Calculated properties

- YScTa2O8 [P2, No. 3]: mBJ (remark: doubtful) harmonic mean of the directional hole effective masses 3.382 m0
- ZrVO4 [P2/c, No. 13], neutral oxygen vacancy (Vac_O) (3-fold site), calculated in a cell of 24 atoms: PBE0 (remark: doubtful) computed maximum gap around the Fermi energy 2.886 eV
- Zr2NbRh [P4/mmm]: PET-OMAD-S (machine-learned potential) (remark: doubtful: the cell is unstable against strain in DFT) bulk modulus B0 136 GPa
- rock-salt SnAs [Fm-3m, No. 225], neutral hydrogen interstitial defect (H_i), calculated in a cell of 32 atoms: GGA-PBEsol near-Fermi-level density of states (DOS, window half-width ≈ 0.4 eV) 0.346 states/eV per atom
- Nb2B3 [Cmcm, No. 63]: TPSS near-Fermi-level density of states (DOS, window half-width ≈ 0.4 eV) 0.286 states/eV per atom
- (100)-oriented RbAgO2 surface [Cmcm, No. 63], thickness t = 9.3 Å: HSE specific surface energy 0.18 J/m^2
- Ca2MgPd2 [Immm], (100) surface, 8.6 Å film: GGA-PBEsol electron work function 3.29 eV
- MgSc3N [P1, No. 1], oxygen substitutional on nitrogen (ON) (site 2 of 2), substitution level 1/6: HSEsol near-Fermi-level density of states (DOS, window half-width ≈ 0.4 eV) 0.588 states/eV per atom
- Y4ZnSe3 [I4/mmm], Cl substituting for Se (site 1 of 2), 1 in 12: r²SCAN substitution energy 0.73 eV
- Na4AgI5 [R-3m, No. 166]: GGA-PBEsol volume 31.4 Å³ per atom
- La5Ag4 [C2/m], (010) surface, 8.0 Å film: r²SCAN+D3(BJ)+SOC (remark: doubtful: it includes the strain energy of another functional's geometry) specific surface energy 0.99 J/m^2
- (100)-oriented CaRu2GeAs surface [I4mm, No. 107], thickness t = 6.3 Å: SevenNet-l3i5 (machine-learned potential) specific surface energy 1.51 J/m^2